First-principles data

At the HSE level, CuCdAlS₃ (Cm) shows a calculated bandgap energy of 1.9 eV. At the r²SCAN level, Ca3PdSi3 (Cmcm) shows a theoretical density of 3.44 g cm⁻³, a signed distance to the hull of all other phases (positive above) of 43 meV atom⁻¹, an E_coh per atom of 4.14 eV atom⁻¹ and a Fermi-level density of states of 0.29 per eV per atom.